- rhombohedral InLaPO (No. 166), (01-15) face, O-terminated, with In beneath: r²SCAN lowest empty surface level below the bottom of the conduction band 0.36 eV, isotropic surface stress f (tensile positive) 0.4 N/m
- tetragonal BeZnSe₂ (No. 115), (1 1 2) face, Se-terminated, with ZnBe beneath: r²SCAN lowest empty surface level below the bottom of the conduction band 0.17 eV, isotropic surface stress f (tensile positive) 0.4 N/m
- tetragonal SrLiN (No. 131), (1 0 1) face, terminated by a half layer of Li, with Sr beneath: r²SCAN lowest empty surface level below the bottom of the conduction band 0.52 eV, isotropic surface stress f (tensile positive) 1.5 N/m
- monoclinic CeLiP₄O₁₂ (No. 15), (2 0 -1) face, O-terminated, with O and P beneath: r²SCAN+U lowest empty surface level below the bottom of the conduction band 0.33 eV, isotropic surface stress f (tensile positive) 0.2 N/m
- TlTaS3 (Pnma), (101) surface, ending in Tl (out of TlS2) over S, Tl, 2 S (out of TlS2) and Ta: r²SCAN lowest empty surface level below the bottom of the conduction band 0.35 eV, isotropic surface stress f (tensile positive) 0.0 N/m
- orthorhombic ZnY₂BaO₅ (No. 62), (0 1 1) face, Zn-terminated, with O beneath: r²SCAN lowest empty surface level below the bottom of the conduction band 0.54 eV, isotropic surface stress f (tensile positive) 1.0 N/m
- CaMn4Si5O15 (P-1), (1-11) surface, ending in O over Mn (out of MnSiO2), O (out of MnO), Mn (out of MnO), SiO2 (out of MnSiO2), O and O: r²SCAN+U lowest empty surface level below the bottom of the conduction band 0.29 eV, isotropic surface stress f (tensile positive) 0.2 N/m
- monoclinic WCoCa₂O₆ (No. 14), (0 0 1) face, terminated by a half layer of Ca₂O₂, with 2 O beneath: r²SCAN+U lowest empty surface level below the bottom of the conduction band 0.17 eV, isotropic surface stress f (tensile positive) 1.0 N/m
- ZnGaPS (R3m), (11-20) surface, ending in ZnGaPS over ZnGaPS: r²SCAN lowest empty surface level below the bottom of the conduction band 0.19 eV, isotropic surface stress f (tensile positive) 0.4 N/m
- orthorhombic FeBaN₂ (No. 64), (0 1 0) face, Ba-terminated, with 2 N beneath: r²SCAN (remark: The ionisation energy lies outside the usual range, so it may be wrong) lowest empty surface level below the bottom of the conduction band 0.10 eV, isotropic surface stress f (tensile positive) 1.1 N/m
- monoclinic ZnBa₂AsN (No. 11), (1 0 -1) face, As-terminated, with Ba beneath: r²SCAN+rVV10 lowest empty surface level below the bottom of the conduction band 0.16 eV, isotropic surface stress f (tensile positive) -0.1 N/m
- hexagonal AgBaSb (No. 194), (10-12) face, AgSb-terminated, with 2 Ba beneath: r²SCAN+rVV10 lowest empty surface level below the bottom of the conduction band 0.11 eV, isotropic surface stress f (tensile positive) 0.1 N/m
- tetragonal FeBa₂O₃F (No. 129), (1 0 0) face, FeBa2O3F-terminated, with FeBa2O3F beneath: r²SCAN+U lowest empty surface level below the bottom of the conduction band 0.11 eV, isotropic surface stress f (tensile positive) 1.0 N/m
- LiCa4B3N6 (Im-3m), (100) surface, ending in half a plane of Ca over N: r²SCAN lowest empty surface level below the bottom of the conduction band 1.23 eV, isotropic surface stress f (tensile positive) -0.2 N/m
- C14H16CuN6S2 (Cmc21), (010) surface, ending in N over 2 H: r²SCAN+rVV10 lowest empty surface level below the bottom of the conduction band 0.33 eV, isotropic surface stress f (tensile positive) 0.2 N/m
- hexagonal CuAgY₂O₄ (No. 187), (0001) face, terminated by a half layer of Ag, with O beneath: r²SCAN lowest empty surface level below the bottom of the conduction band 1.40 eV, isotropic surface stress f (tensile positive) 0.6 N/m
- triclinic ordered Hf₀.₈₇₅Zr₀.₁₂₅O₂ (No. 2), (1 0 0) face, terminated by 2 O, with 2 O and HfZrO₂ beneath: r²SCAN lowest empty surface level below the bottom of the conduction band 0.15 eV, isotropic surface stress f (tensile positive) -0.1 N/m
- monoclinic FeAlO₅P (No. 14), (1 0 0) face, Fe-terminated, with O beneath: r²SCAN+U lowest empty surface level below the bottom of the conduction band 0.21 eV, isotropic surface stress f (tensile positive) 0.5 N/m
- chalcopyrite ZnSiAs₂ (No. 122), (1 1 0) face, ZnSiAs₂-terminated, with ZnSiAs₂ beneath: r²SCAN lowest empty surface level below the bottom of the conduction band 0.75 eV, isotropic surface stress f (tensile positive) 0.8 N/m
- rhombohedral NbCu₃SeS₃ (No. 160), (11-20) face, terminated by a half layer of Cu₂S₂, with CuNbSeS beneath: r²SCAN lowest empty surface level below the bottom of the conduction band 0.16 eV, isotropic surface stress f (tensile positive) 0.0 N/m
- NiAlCr4S8 (F-43m), (110) surface, ending in S (out of CrS2) over CrS (out of CrS2), NiAlCr2S4 and CrS2: r²SCAN lowest empty surface level below the bottom of the conduction band 0.23 eV, isotropic surface stress f (tensile positive) -0.1 N/m
- NiMnSc2O6 (P21/c), (010) surface, ending in O over O and Sc: r²SCAN+U lowest empty surface level below the bottom of the conduction band 0.70 eV, isotropic surface stress f (tensile positive) 1.0 N/m
- Ba2CaCu2HgO6 (P4/mmm), (101) surface, ending in CuO over Ba: r²SCAN lowest empty surface level below the bottom of the conduction band 0.29 eV, isotropic surface stress f (tensile positive) 0.6 N/m
- monoclinic NbCa₇Si₂N₉ (No. 11), (0 1 0) face, terminated by a half layer of Ca, with Ca, a half layer of Ca and 2 N beneath: r²SCAN (remark: The ionisation energy lies outside the usual range, so it may be wrong) lowest empty surface level below the bottom of the conduction band 2.07 eV, isotropic surface stress f (tensile positive) -0.2 N/m